First-principles data

RPBE run on arsenic dangling bond backed by two Ga atoms and one As atom, near an Al₂O₃/GaAs(001) (As-terminated) interface, 1.6 Å into the GaAs from interface 2, the lower As-terminated (001) face of GaAs against Al2O3, total charge 0, reaction: As• + NH3 → As-NH2 + H (remark: one path at one site in one model; the released atom ends up bonded, not free; an end point may not be fully relaxed; the bonds that change differ from those named; the path dips below its start; the reactants have a lower arrangement; not checked against measurements) finished: energy of reaction (final minus initial state) = -0.60 eV
HSE06 run on gallium dangling bond back-bonded to three nitrogen atoms near the interface of SiO₂ on polar Al₀.₂₅Ga₀.₇₅N faces, 0.6 Å into the Al0.25Ga0.75N from interface 1, the metal face, (0001), of Al0.25Ga0.75N against SiO2, total charge 0, reaction: among the atoms of Ga• + HCl, a step that breaks Ga-Cl, Ga-H, Ga-O and Cl-H and forms Al-Cl and O-H (remark: one path at one site in one model; not checked against measurements) finished: energy of reaction (final minus initial state) = -1.00 eV
HISS run on an O vacancy near the interface of monoclinic HfO2(001) on amorphous SiO2, 0.8 Å into the monoclinic HfO2 from interface 2, total charge 0, reaction: among the atoms of the O vacancy + H2, a step that forms Hf-H (remark: one path at one site in one model; the start was held apart, and is no minimum; not checked against measurements) finished: energy of reaction (final minus initial state) = -1.73 eV